Simulation summary

Compound & Symmetry & System & Theory & Remark & Result \\
\hline
(0001) surface of β-Si$_3$N$_4$ bearing 6.0 NH$_2$ and 6.0 NH per square nanometer & - & band of the symmetric C-H stretch of CH3 bonded to C (mixed with the antisymmetric C-H stretch of CH3 bonded to O; 2 modes per cell) at the reacting site after the step N-H* + Hf(MeCp)2Me(OMe) → N-Hf(MeCp)2(OMe)* + CH4, computational cell 1.5 nm² in area & rev-vdW-DF2 & such values missed their lab check in r2SCAN+rVV10; the product may have lower forms & harmonic vibrational frequency (intensity-weighted average) 2934 1/cm \\
the reaction CH2CH* + O* → CH2C* + OH* on W(110) & - & - & rev-vdW-DF2 & not checked against measurements & surface reaction energy ΔE, each adsorbate in its own cell 1.09 eV \\
wurtzite-type Al$_{0.67}$Sc$_{0.33}$N with lanthanum substituted on 12.5% of the cation sites & - & unstressed, disorder represented by a single Al$_{26}$Sc$_{16}$La$_6$N$_{48}$ quasirandom cell & r2SCAN+rVV10 & - & effective CN of Al 3.9; d$_{mean}$(Al), bond length 1.921 Å; effective CN of Sc 4.1; d$_{mean}$(Sc), bond length 2.106 Å; effective CN of La 4.2; d$_{mean}$(La), bond length 2.355 Å \\
O-transfer channel of the gas-phase MoOF$_4$ + CO reaction leading to MoF$_4$ + CO$_2$ & - & - & CCSD(T)//ωB97X-D3(BJ) & the same calculation in ωB97M-V missed its lab check on activation energies; its basis overbinds saddles with such heavy atoms, so the barrier is probably too low & activation enthalpy at 298 K relative to the separated reactants on the triplet surface 334.6 kJ/mol \\
the reaction SiCl2CH2CHCH2* → SiClCH2CHCH2* + Cl* on Co/Si-terminated CoSi(100) & - & - & optB88-vdW//rev-vdW-DF2 & not checked against measurements & surface reaction energy ΔE, each adsorbate in its own cell 0.13 eV \\
gaseous HfCl(OEt) & - & name: chloro(ethoxo)hafnium & ωB97M-V//ωB97X-D3(BJ) & the spin-orbit correction may lower a closed shell slightly too much & ΔE$_{relax}$ (cation, neutral geometry → cation geometry) -0.51 eV; energy change on structural relaxation of the anion after vertical electron attachment -0.16 eV \\
Hf$_{0.5}$Zr$_{0.5}$O$_2$ in the monoclinic P21/c phase with cation-site fractions of 6.25% Gd and 3.12% Si and a compensating O-site vacancy fraction of 1.56% & - & unstressed, disorder represented by a single Zr$_{15}$Hf$_{14}$Gd$_2$SiO$_{63}$ quasirandom cell & DFT-LDA & not checked against measurements & smallest pseudocubic lattice constant 5.100 Å; intermediate pseudo-cubic cell parameter 5.177 Å; max(a$_{pc}$, b$_{pc}$, c$_{pc}$) 5.249 Å \\
the gas-phase reaction AlMe2(nBu) → AlHMe2 + C4H8 & - & C4H8: 1-butene & CCSD(T)//PBE0-D3(BJ) & the same calculation in ωB97M-V missed its lab check & one-step activation enthalpy at 298 K 121.3 kJ/mol \\
the aqueous conversion of [Sr(C2H6O7P2)(H2O)5] (square antiprismatic, singlet, ligand bound by 1 alcohol OH and 2 phosphoryl O, protonated at coordinated alcohol O and phosphoryl O ×2) to [Sr(C2H6O7P2)(H2O)6] (dodecahedral, singlet, ligand bound by 1 alcohol OH and 1 phosphoryl O, protonated at coordinated alcohol O and phosphoryl O ×2) & - & balanced by liquid water; ligand, in any protonation state: 1-hydroxyethane-1,1-diphosphonate & LC-ωPBE-D3(BJ)/SMD//B3LYP-D4 with no outer waters & not checked against measurements & ΔG°(25 °C) 21.1 kJ/mol \\
e + ZrF$_2$Cl$_2$ → F + ZrFCl$_2$+ + 2e (dissociative ionization, gas phase) & - & - & PBE0-D3(BJ)//ωB97X-D3(BJ) & not checked against measurements & thermodynamic energy threshold E$_{thr}$ at 0 K 14.30 eV \\
aqueous conversion of [ZrF3(H2O)5]⁺ (distorted square antiprismatic, singlet) to [ZrF3(H2O)3]⁺ (octahedral, singlet) & - & liquid water as the balancing species & ωB97M-V/SMD//B3LYP-D4 with no outer waters & not checked against measurements & ΔG°(25 °C) -10.3 kJ/mol \\
aqueous [PH(O)(OH)-OPH(O)2]⁻ & - & reactant state, dash marks the bond to be attacked & B3LYP-D4/C-PCM & - & r(P–O_leaving) 1.598 Å \\
amorphous InGaZnO4 of low density (5.24 g/cm³) & - & O atom (bonded to 1 In and 3 Zn; 3.18 Å from the defect) at an O vacancy holding two H (charge +2; as one H on metal and a hydroxyl; the missing O was bonded to 2 In and 2 Zn; nearest metals Zn at 1.9 Å, Zn at 2.0 Å, In at 2.3 Å, In at 2.7 Å and Ga at 3.5 Å) & r2SCAN meta-GGA & such values missed their lab check; a learned potential made the glass & ¹⁷O QCC (C_Q) 2.73 MHz; η (EFG) 0.55 \\
bare W(110) surface versus an amorphous Si$_3$N$_4$ surface with 4.3 NH$_2$ per nm² and 4.3 NH per nm² & - & initial uptake of tricarbonyl(cycloheptatriene)molybdenum after the inhibitor bis(dimethylamino)dimethylsilane (100 Pa; a full layer wherever it stays), precursor partial pressure 10 Pa & transition-state theory on r2SCAN+rVV10 (no better than guessing on published processes) & this method missed its lab check on sticking probabilities; first steps on ideal surfaces, not a film's selectivity; one patch of a glass that a learned potential made; the slab has a lower form; this approach missed its lab check on selectivity; uptake on W(110) is rough & log10 of the W(110)/Si$_3$N$_4$ uptake rate ratio at 150 °C -2.9; log10 of the W(110)/Si$_3$N$_4$ uptake rate ratio at 250 °C -3.0; log10 of the W(110)/Si$_3$N$_4$ uptake rate ratio at 350 °C -3.0 \\
gaseous FeH⁺ & - & cation of: iron monohydride & ωB97M-V//ωB97X-D3(BJ) & - & spin multiplicity of the ground state 5 \\
(110) facet of ZnF$_2$ & - & reaction Zn* + 2 F* + 2 SiCl4(g) → Zn vacancy + ZnCl2(g) + 2 SiFCl3(g) at a top Zn atom (originally bonded to 5 F), periodic surface cell, 1.65 nm² in area & HSE06-D3(BJ)//r2SCAN+rVV10 & r2SCAN+rVV10 missed its lab check on which materials etch & ΔE$_{overall}$ per atom removed 1.27 eV \\
wurtzite-type Ga$_{0.75}$Sc$_{0.25}$N with indium substituted on 12.5% of the cation sites & - & zero stress, single Ga$_{30}$Sc$_{12}$In$_6$N$_{48}$ SQS, homogeneous polarization switching via the nonpolar h-BN-like phase & r2SCAN meta-GGA & the same calculation in r2SCAN+rVV10 missed its lab check; real films switch at far lower fields & forward-switching intrinsic E$_c$, from the steepest gradient of the energy–polarization path 23.7 MV/cm; backward intrinsic coercive field (maximum-slope estimate from the switching path) 23.7 MV/cm \\
Mg3Pd & P63/mmc & r2SCAN structure & r2SCAN + SOC & - & a-axis ρ₀λ figure of merit in the constant-mean-free-path approximation 10.3 ×10⁻¹⁶ Ω m²; (ρ₀λ)_c, constant mean free path 9.45 ×10⁻¹⁶ Ω m²; constant-mean-free-path ρλ (harmonic mean over the three principal axes) 9.99 ×10⁻¹⁶ Ω m² \\
cyclo-[CH$_2$CH$_2$CH$_2$CH$_2$CH$_2$CH] on Si-terminated Mo$_5$Si$_3$(110) & - & - & rev-vdW-DF2 & - & nearest-neighbour C_ads–Si_surf distance 1.94 Å; d$_{max}$(C-C) within the adsorbate 1.54 Å \\
gas-phase reaction MoF6 + Si(NH2)(OSiH3)3 → Mo(NH2)F5 + SiF(OSiH3)3 & - & second reactant: a molecular model of an amino group on oxide; surface modeled: silicon oxynitride & PW6B95-D3(BJ)//ωB97X-D3(BJ) & not checked against measurements & singlet TS enthalpy relative to isolated reactants (T = 298 K) 5.3 kJ/mol \\
breakdown of Al(C$_2$H$_5$)$_3$Cl already adsorbed on Al/Co-terminated CoAl(110) into Al(C$_2$H$_5$)$_2$Cl* and C$_2$H$_5$* & - & - & RPBE//rev-vdW-DF2 & this method puts whole depositions too far uphill & surface reaction energy ΔE, each adsorbate in its own cell -1.04 eV \\
gas-phase dissociative electron attachment e⁻ + SiPhF2 → SiPhF⁻ + F & - & - & PBE0-D3(BJ)//ωB97X-D3(BJ) & not checked against measurements & thermodynamic energy threshold E$_{thr}$ at 0 K 4.08 eV \\
2-atom Ir cluster on bare bixbyite In2O3(111) & - & best structure found, including reacted configurations & HSE06+D3(BJ)//r2SCAN+rVV10 & the same calculation in r2SCAN+rVV10 missed its lab check; it reacts with the surface, and a lower structure may well be missing & energy gain per atom on clustering of isolated adatoms (positive if clustering is favorable) 0.51 eV; E$_b$/n relative to isolated gas-phase atoms (positive = bound) 4.58 eV \\
CHOH on Rh(211) & - & - & rev-vdW-DF2 & some starts fell apart, so it may be short-lived & nearest-neighbour C_ads–Rh_surf distance 2.04 Å; C-H bond length of the adsorbed species 1.11 Å; C-O bond length of the adsorbed species 1.35 Å; O-H bond length of the adsorbed species 0.99 Å \\